interstitial O near the interface of amorphous HfO2 on amorphous SiO2, 1.8 Å into the amorphous HfO2 from interface 2, bonded to 4 Hf at charge +2, bonded to 2 Hf + 1 Si at charge -2
functional: HSE06
remark: one site in one model; includes a wider rearrangement of the stack; the defect moves or rebonds away from this site; not converged with the cell's size; its depth differs with its charge; this method missed its lab check
E(0/-2) − E<sub>V</sub>, with E<sub>V</sub> of amorphous HfO<sub>2</sub>: 1.59 eV
trap depth below the conduction band of amorphous HfO<sub>2</sub>, 0/-2 transition: 3.96 eV
E(0/-2) − E<sub>V</sub>, with E<sub>V</sub> of amorphous SiO<sub>2</sub>: 2.09 eV
trap depth below the conduction band of amorphous SiO<sub>2</sub>, 0/-2 transition: 5.39 eV

an O vacancy near the interface of amorphous HfO2 on amorphous Al2O3, 1.7 Å into the amorphous HfO2 from interface 2, at a site bonded to 1 Al + 2 Hf
functional: HSE06
remark: one site in one model; a metastable level; the glass itself may hold the carrier; includes a wider rearrangement of the stack; the carrier is trapped on other atoms nearby; not converged with the cell's size; this method missed its lab check
E(+1/-1) − E<sub>V</sub>, with E<sub>V</sub> of amorphous HfO<sub>2</sub>: 4.84 eV